Simulation summary

AM05 run on MnCdV2O7 (C2) (remark: not the ground state) finished: calculated band gap = 0.7 eV
PET-OMat-S (machine-learned potential) run on Al1 Ga2 N3 (No. 186), Pb at the Ga position (PbGa) (site 1 of 2), 1 out of 12 finished: substitution energy = 4.1 eV
MACE-MPA-0 (machine-learned potential) run on quartz-type GeO₂, N at the O position (NO), 1 out of 18 finished: substitution energy = 4.4 eV
optB88-vdW run on 1T-NbSe₂ (No. 164), Bi at the Nb position (BiNb), 25% Bi-doped finished: density of states within about 0.4 eV of the Fermi level = 0.446 states/eV per atom
DFT (r2SCAN) run on La1 Pd2 Sb2 (No. 129), (100) surface plane, 4.6-Å-thick slab (remark: doubtful: the k-mesh, or the interpolation on it, may be too coarse) finished: density of states within about 0.2 eV of the Fermi level = 0.446 states/eV per atom
r2SCAN+rVV10+SOC run on gamma-MoC (No. 187), neutral N interstitial (Nᵢ), Mo-rich case, periodic cell with 36 atoms (remark: doubtful: it includes the strain energy of another functional's geometry) finished: formation energy = 3.2 eV
DFT (PBE) run on Si1 Ti1 Y1 (No. 129), neutral H interstitial (Hᵢ), supercell size: 24 atoms (remark: doubtful) finished: net spin moment of the cell = 1.734 μB
DFT (PBEsol) run on As2 B1 In1 (No. 156), neutral As-site vacancy (VAs) (3-fold site), 36 atoms per supercell, pure elements as reference finished: formation energy = -0.7 eV
DFT (PBE) run on ordered Sn₀.₅Ge₀.₅O₂ (No. 109), (110) surface plane, 9.4-Å-thick slab finished: ionization potential = 8.0 eV
rVV10 run on C1 Hf1 N3 Ti3 (No. 123) finished: density of states within about 0.4 eV of the Fermi level = 0.399 states/eV per atom
MACE-MPA-0 (machine-learned potential) run on ThFe2CSi (Cmcm) finished: lowest optical phonon at the zone centre (negative if imaginary) = 80.31 cm⁻¹
DFT (PBEsol) run on ordered Mg₀.₅Cd₀.₅Te (No. 115), Bi at the Mg position (BiMg), 1 out of 8 finished: largest spin moment on one atom = 0.191 μB